Computed values

When SnS2/ZrSSe bilayer is calculated with r2SCAN+rVV10 with HSE06 band edges, the barrier height for electrons going from the bottom layer to the top layer is 0.024 eV.

We ran r2SCAN+rVV10 with HSE06 band edges on Mo0.75W0.25Te2/MoSTe bilayer and found that its barrier height for electrons going from the bottom layer to the top layer is -0.381 eV.

We ran r2SCAN+rVV10 with HSE06 band edges on BiOBr/Sb2Te2Se bilayer and found that its barrier height for electrons going from the bottom layer to the top layer is -0.404 eV.

We ran r2SCAN+rVV10 with HSE06 band edges on WSeS on SnS2 and found that its barrier height for electrons going from the bottom layer to the top layer is 0.906 eV.

When ZrSe2/PtSeTe bilayer is calculated with r2SCAN+rVV10 with HSE06 band edges (remark: unreliable, as it has next to no gap), the barrier height for electrons going from the bottom layer to the top layer is -1.007 eV.

We ran r2SCAN+rVV10 with HSE06 band edges on MoTeS/PdS2 bilayer and found that its barrier height for electrons going from the bottom layer to the top layer is -0.691 eV.

When PtSeS/WTe2 bilayer is calculated with r2SCAN+rVV10 with HSE06 band edges (remark: unreliable, as it has next to no gap), the barrier height for electrons going from the bottom layer to the top layer is -0.815 eV.

We ran r2SCAN+rVV10 with HSE06 band edges on PtSSe/Mo0.25W0.75Se2 bilayer and found that its barrier height for electrons going from the bottom layer to the top layer is -0.266 eV.

We ran r2SCAN+rVV10 with HSE06 band edges on InSe/GaSe bilayer and found that its barrier height for electrons going from the bottom layer to the top layer is -0.701 eV.

We ran r2SCAN+rVV10 with HSE06 band edges on MoTeS/Mo0.75W0.25S2 bilayer and found that its barrier height for electrons going from the bottom layer to the top layer is -0.623 eV.

We ran r2SCAN+rVV10 with HSE06 band edges on PtSSe on PtTeS and found that its barrier height for electrons going from the bottom layer to the top layer is 1.143 eV.

When HfNI/MoSe2 bilayer is calculated with r2SCAN+rVV10 with HSE06 band edges, the barrier height for electrons going from the bottom layer to the top layer is -0.049 eV.

We ran r2SCAN+rVV10 with HSE06 band edges on SnS on CdI2 and found that its barrier height for electrons going from the bottom layer to the top layer is 0.613 eV.

When HfNI/SnSe bilayer is calculated with r2SCAN+rVV10 with HSE06 band edges, the barrier height for electrons going from the bottom layer to the top layer is -0.732 eV.

When MoSe2/SiH bilayer is calculated with r2SCAN+rVV10 with HSE06 band edges, the barrier height for electrons going from the bottom layer to the top layer is -1.171 eV.

We ran r2SCAN+rVV10 with HSE06 band edges on MoSe2/phosphorene bilayer and found that its barrier height for electrons going from the bottom layer to the top layer is 0.002 eV.